Calculated properties

HfZrO4 [Pc], C on O's site next to Sc on Hf's site, an ordered alloy, in its lowest form at each charge / DD-r²SCAN (remark: the spin is unsure; not checked against measurements) / relaxation volume ΔV_rel of the +1 charge state, Fermi energy at the valence band edge: 3.3 Å^3 / Ω_rel for q = +1 with EF at the conduction-band minimum: 5.5 Å^3 / linear strain dependence of the formation energy under in-plane biaxial tension on (001), defect charge +1, Fermi level pinned at the valence band edge: -52 meV/% / strain coefficient of the formation energy for uniaxial stress along [100], tension positive, charge state q = +1, EF = VBM: 25 meV/%
BN [F-43m, no. 216], Mg_B–Va_N center, most stable geometry for each charge state / DD-r²SCAN (remark: not checked against measurements) / relaxation volume ΔV_rel of the +1 charge state, Fermi energy at the valence band edge: 7.6 Å^3 / Ω_rel for q = +1 with EF at the conduction-band minimum: 8.2 Å^3 / linear strain dependence of the formation energy under in-plane biaxial tension on (001), defect charge +1, Fermi level pinned at the valence band edge: -306 meV/% / lowest slope of formation energy vs. tensile strain among defect orientations, uniaxial stress along [110], charge +1, Fermi level at the valence band maximum: -191 meV/% / upper limit over orientations of the formation energy vs. tensile strain slope, uniaxial stress along [110], charge +1, Fermi energy at the valence band edge: -117 meV/%
zinc-blende GaAs [F-43m], Si on As's site next to Si on As's site, in its lowest form at each charge / DD-r²SCAN (remark: the pair may not be bound) / relaxation volume ΔV_rel of the -2 charge state, Fermi energy at the valence band edge: -0.5 Å^3 / Ω_rel for q = -2 with EF at the conduction-band minimum: -37.0 Å^3 / lower bound over defect orientations of the formation energy change per unit tensile biaxial strain in the (001) plane, charge -2, Fermi level at VBM: 1 meV/% / maximum dE_f/dε over defect orientations for biaxial tensile strain in the (001) plane, q = -2, EF at the VBM: 4 meV/% / lowest slope of formation energy vs. tensile strain among defect orientations, uniaxial stress along [110], charge -2, Fermi level at the valence band maximum: 0 meV/% / upper limit over orientations of the formation energy vs. tensile strain slope, uniaxial stress along [110], charge -2, Fermi energy at the valence band edge: 2 meV/%
ferroelectric orthorhombic HfO2, La_Hf–La_Hf center, most stable geometry for each charge state / r²SCAN (remark: the pair may not be bound; not checked against measurements) / relaxation volume ΔV_rel of the -2 charge state, Fermi energy at the valence band edge: 30.0 Å^3 / Ω_rel for q = -2 with EF at the conduction-band minimum: 26.5 Å^3 / linear strain dependence of the formation energy under in-plane biaxial tension on (001), defect charge -2, Fermi level pinned at the valence band edge: -529 meV/% / strain coefficient of the formation energy for uniaxial stress along [100], tension positive, charge state q = -2, EF = VBM: -124 meV/%
monoclinic ZrO2 [P2_1/c, no. 14], C_O–Nb_Zr center, most stable geometry for each charge state / HSE (remark: not checked against measurements) / relaxation volume ΔV_rel of the -2 charge state, Fermi energy at the valence band edge: 4.1 Å^3 / Ω_rel for q = -2 with EF at the conduction-band minimum: 5.2 Å^3
wurtzite AlN [P6_3mc, no. 186], Be_Al–Hf_Al center, most stable geometry for each charge state / r²SCAN (remark: not checked against measurements) / defect relaxation volume for q = 0: 3.0 Å^3 / slope of the defect formation energy versus biaxial strain in the (001) plane (tensile positive) for charge state 0: -134 meV/% / dE_f/dε for uniaxial stress ∥ [100] (ε > 0 in tension, q = 0, min. over orientations): -48 meV/% / dE_f/dε for uniaxial stress ∥ [100] (ε > 0 in tension, q = 0, max. over orientations): -46 meV/%
3C-SiC [F-43m, no. 216], Pt_Si center, most stable geometry for each charge state / r²SCAN (remark: not checked against measurements) / relaxation volume ΔV_rel of the +1 charge state, Fermi energy at the valence band edge: 6.2 Å^3 / Ω_rel for q = +1 with EF at the conduction-band minimum: 5.7 Å^3 / lower bound over defect orientations of the formation energy change per unit tensile biaxial strain in the (001) plane, charge +1, Fermi level at VBM: -152 meV/% / maximum dE_f/dε over defect orientations for biaxial tensile strain in the (001) plane, q = +1, EF at the VBM: -51 meV/% / lowest slope of formation energy vs. tensile strain among defect orientations, uniaxial stress along [110], charge +1, Fermi level at the valence band maximum: -81 meV/% / upper limit over orientations of the formation energy vs. tensile strain slope, uniaxial stress along [110], charge +1, Fermi energy at the valence band edge: -27 meV/%
zincblende InP, Be_In–S_P center, most stable geometry for each charge state / r²SCAN / defect relaxation volume for q = 0: -23.7 Å^3 / slope of the defect formation energy versus biaxial strain in the (001) plane (tensile positive) for charge state 0: 92 meV/% / dE_f/dε for uniaxial stress ∥ [110] (ε > 0 in tension, q = 0, min. over orientations): 42 meV/% / dE_f/dε for uniaxial stress ∥ [110] (ε > 0 in tension, q = 0, max. over orientations): 49 meV/%
beta-Si3N4, Ti_Si–Va_N center, most stable geometry for each charge state / DD-r²SCAN (remark: not checked against measurements) / relaxation volume ΔV_rel of the -1 charge state, Fermi energy at the valence band edge: 3.3 Å^3 / Ω_rel for q = -1 with EF at the conduction-band minimum: 1.0 Å^3 / linear strain dependence of the formation energy under in-plane biaxial tension on (001), defect charge -1, Fermi level pinned at the valence band edge: -68 meV/% / lowest slope of formation energy vs. tensile strain among defect orientations, uniaxial stress along [100], charge -1, Fermi level at the valence band maximum: -89 meV/% / upper limit over orientations of the formation energy vs. tensile strain slope, uniaxial stress along [100], charge -1, Fermi energy at the valence band edge: 21 meV/%
diamond-cubic Ge [Fd-3m, no. 227], Si_Ge–H_i center, most stable geometry for each charge state / DD-r²SCAN / relaxation volume ΔV_rel of the -1 charge state, Fermi energy at the valence band edge: 0.6 Å^3 / Ω_rel for q = -1 with EF at the conduction-band minimum: -7.2 Å^3 / linear strain dependence of the formation energy under in-plane biaxial tension on (001), defect charge -1, Fermi level pinned at the valence band edge: -3 meV/% / lowest slope of formation energy vs. tensile strain among defect orientations, uniaxial stress along [110], charge -1, Fermi level at the valence band maximum: -7 meV/% / upper limit over orientations of the formation energy vs. tensile strain slope, uniaxial stress along [110], charge -1, Fermi energy at the valence band edge: 4 meV/%
RuAl [Pm-3m, no. 221], one excess Al atom, on a Ru site, having kicked out the Ru atom / r²SCAN (remark: may depend on the cell's size) / Ω_rel (supercell size: 216 sites): 26.4 Å^3 / minimum interatomic distance between the defect atom and Ru: 2.23 Å / Bader charge on the Al point-defect atom: 1.64 e
TiAlN2 [I4_1/amd, no. 141], Br bound to the Al vacancy, Br coordinated by 6 N + 3 Ti + 1 Al, one Ti relocated to an Al site / r²SCAN (remark: rough, from a coarse k-mesh) / defect relaxation volume: 15.9 Å^3
Ni [Fm-3m, no. 225], Nb_Ni–Va_Ni center, in the lowest-lying minimum on its diffusion path / RPBE (remark: this method missed its lab check) / defect relaxation volume: 1.6 Å^3
α-Al2O3, Ge_Al–Va_Al center, most stable geometry for each charge state / DD-r²SCAN (remark: not checked against measurements) / relaxation volume ΔV_rel of the -1 charge state, Fermi energy at the valence band edge: 4.0 Å^3 / Ω_rel for q = -1 with EF at the conduction-band minimum: -4.1 Å^3
zircon-type ZrSiO4, Al_Si–F_O center, most stable geometry for each charge state / DD-r²SCAN (remark: not checked against measurements) / defect relaxation volume for q = 0: 4.1 Å^3 / slope of the defect formation energy versus biaxial strain in the (001) plane (tensile positive) for charge state 0: -28 meV/% / dE_f/dε for uniaxial stress ∥ [100] (ε > 0 in tension, q = 0, min. over orientations): -42 meV/% / dE_f/dε for uniaxial stress ∥ [100] (ε > 0 in tension, q = 0, max. over orientations): 15 meV/%
Ni2Al3 [P-3m1, no. 164], W_i–Va_Ni center, in a hole beside the vacant site / r²SCAN / Ω_rel (supercell size: 180 sites): 9.5 Å^3 / minimum interatomic distance between the defect atom and Al: 2.54 Å / distance from the W defect atom to the center of the vacant site: 2.90 Å / Bader charge on the W point-defect atom: -3.26 e
rutile GeO2, Os_Ge center, most stable geometry for each charge state / DD-r²SCAN (remark: not checked against measurements) / defect relaxation volume for q = 0: 5.3 Å^3
Si-I, Al_Si–S_Si center, most stable geometry for each charge state / DD-r²SCAN / relaxation volume ΔV_rel of the +1 charge state, Fermi energy at the valence band edge: 3.6 Å^3 / Ω_rel for q = +1 with EF at the conduction-band minimum: 0.9 Å^3 / linear strain dependence of the formation energy under in-plane biaxial tension on (001), defect charge +1, Fermi level pinned at the valence band edge: -28 meV/% / lowest slope of formation energy vs. tensile strain among defect orientations, uniaxial stress along [110], charge +1, Fermi level at the valence band maximum: -17 meV/% / upper limit over orientations of the formation energy vs. tensile strain slope, uniaxial stress along [110], charge +1, Fermi energy at the valence band edge: -10 meV/%
monoclinic Ga2O3, Mg_Ga–Ga_i center, most stable geometry for each charge state / DD-r²SCAN (remark: not checked against measurements) / defect relaxation volume for q = 0: 23.0 Å^3 / slope of the defect formation energy versus biaxial strain in the (001) plane (tensile positive) for charge state 0: -139 meV/% / dE_f/dε (uniaxial stress ∥ [100], tensile ε > 0, q = 0): -100 meV/%
cubic Sc2O3 [Ia-3, no. 206], Ag_i center, in the lowest-lying minimum on its diffusion path / HSE (remark: a rival form or path lies close; not checked against measurements) / relaxation volume ΔV_rel of the +1 charge state, Fermi energy at the valence band edge: 14.4 Å^3 / Ω_rel for q = +1 with EF at the conduction-band minimum: 15.7 Å^3
NbSi2 [P6_222, no. 180], H bound to the Si vacancy, H coordination: 1 Si + 1 Nb / r²SCAN (remark: rough, from a coarse k-mesh) / defect relaxation volume: -0.6 Å^3
α-GaN, Ca_Ga–S_N center, most stable geometry for each charge state / DD-r²SCAN (remark: not checked against measurements) / relaxation volume ΔV_rel of the +1 charge state, Fermi energy at the valence band edge: 22.6 Å^3 / Ω_rel for q = +1 with EF at the conduction-band minimum: 28.6 Å^3 / linear strain dependence of the formation energy under in-plane biaxial tension on (001), defect charge +1, Fermi level pinned at the valence band edge: -563 meV/% / lowest slope of formation energy vs. tensile strain among defect orientations, uniaxial stress along [100], charge +1, Fermi level at the valence band maximum: -192 meV/% / upper limit over orientations of the formation energy vs. tensile strain slope, uniaxial stress along [100], charge +1, Fermi energy at the valence band edge: -185 meV/%
zincblende GaP, S_P–Zn_Ga center, most stable geometry for each charge state / HSE (remark: not checked against measurements) / defect relaxation volume for q = 0: 0.4 Å^3 / slope of the defect formation energy versus biaxial strain in the (001) plane (tensile positive) for charge state 0: -2 meV/% / dE_f/dε for uniaxial stress ∥ [110] (ε > 0 in tension, q = 0, min. over orientations): -2 meV/% / dE_f/dε for uniaxial stress ∥ [110] (ε > 0 in tension, q = 0, max. over orientations): 0 meV/%
HfN [Fm-3m, no. 225], Ar bound to the N vacancy, Ar coordination: 6 Hf + 12 N / r²SCAN (remark: rough, from a coarse k-mesh) / defect relaxation volume: 13.3 Å^3
rock-salt ZrN [Fm-3m], Pd on Zr's site / RPBE (remark: not checked against measurements) / defect relaxation volume: 3.1 Å^3 / lowest (most negative or least positive) strain derivative of the formation energy among defect orientations, (001) biaxial tension: -90 meV/% / maximum dE_f/dε over defect orientations for biaxial tensile strain in the (001) plane: -62 meV/% / lowest slope of formation energy vs. tensile strain among defect orientations, uniaxial stress along [100]: -37 meV/% / dE_f/dε for uniaxial stress ∥ [100] (ε > 0 in tension, max. over orientations): -14 meV/%
rhombohedral LaAlO3, Ag_i center, in the lowest-lying minimum on its diffusion path / r²SCAN (remark: rough, as the host's stress is far from linear; a rival form or path lies close; not checked against measurements) / relaxation volume ΔV_rel of the +1 charge state, Fermi energy at the valence band edge: 23.9 Å^3 / Ω_rel for q = +1 with EF at the conduction-band minimum: 23.0 Å^3
MgO [Fm-3m, no. 225], Ga_Mg–Va_O center, most stable geometry for each charge state / DD-r²SCAN (remark: not checked against measurements) / defect relaxation volume for q = 0: 6.4 Å^3
MoSi2 [I4/mmm, no. 139], F bound to the Si vacancy, F coordination: 1 Mo + 4 Si / r²SCAN (remark: rough, from a coarse k-mesh) / defect relaxation volume: 1.2 Å^3
zincite (ZnO), Cu_Zn–S_O center, most stable geometry for each charge state / HSE (remark: not checked against measurements) / relaxation volume ΔV_rel of the +1 charge state, Fermi energy at the valence band edge: 12.4 Å^3 / Ω_rel for q = +1 with EF at the conduction-band minimum: 15.0 Å^3 / linear strain dependence of the formation energy under in-plane biaxial tension on (001), defect charge +1, Fermi level pinned at the valence band edge: -155 meV/% / lowest slope of formation energy vs. tensile strain among defect orientations, uniaxial stress along [100], charge +1, Fermi level at the valence band maximum: -70 meV/% / upper limit over orientations of the formation energy vs. tensile strain slope, uniaxial stress along [100], charge +1, Fermi energy at the valence band edge: -30 meV/%
cubic CdTe, Na_Cd–Va_Cd center, most stable geometry for each charge state / DD-r²SCAN (remark: the pair may not be bound; not checked against measurements) / relaxation volume ΔV_rel of the -3 charge state, Fermi energy at the valence band edge: -19.3 Å^3 / Ω_rel for q = -3 with EF at the conduction-band minimum: -59.6 Å^3 / lower bound over defect orientations of the formation energy change per unit tensile biaxial strain in the (001) plane, charge -3, Fermi level at VBM: 31 meV/% / maximum dE_f/dε over defect orientations for biaxial tensile strain in the (001) plane, q = -3, EF at the VBM: 37 meV/% / lowest slope of formation energy vs. tensile strain among defect orientations, uniaxial stress along [110], charge -3, Fermi level at the valence band maximum: 14 meV/% / upper limit over orientations of the formation energy vs. tensile strain slope, uniaxial stress along [110], charge -3, Fermi energy at the valence band edge: 19 meV/%